Calculated properties

W-for-Si substitution at the (112)[11̄0] symmetric tilt grain boundary in WSi₂ with the C11b structure (one antisite atom per 0.82 nm²) was studied in r²SCAN (remark: not checked against measurements; the antisite atom relaxes over 1 Å off that site), where its minimum segregation energy over all sites, relative to a substitutional site in bulk WSi₂ (negative if bound) equals -2.77 eV.